DFT results

CaPS3, neutral missing Ca atom (v_Ca) in a sheet, cell size N_atoms = 40; r2SCAN+D3(BJ)-ATM; total magnetization of the cell 2 μ_B; largest single-site spin moment (m_max) 0.191 μ_B
As5Ga4In2Sb [Pm], Fe substitutional on Ga (Fe_Ga) (site 1 of 4), 1 in every 8 substituted; DFT (r2SCAN) (remark: doubtful: the moment doesn't fit the electron count, so bands are partly filled on this k-mesh); total magnetization of the cell 4.333 μ_B; largest single-site spin moment (m_max) 3.495 μ_B
chalcopyrite CuGaTe2 [I-42d], Mn substitutional on Ga (Mn_Ga), 1 in every 10 substituted; r2SCANh (remark: doubtful); total magnetization of the cell 4 μ_B
Gd2Mo3O12 [P-421m], Ta substituting for Mo (site 1 of 2), 1 in 6; SCAN+rVV10; total magnetization of the cell 27 μ_B; largest single-site spin moment (m_max) 6.825 μ_B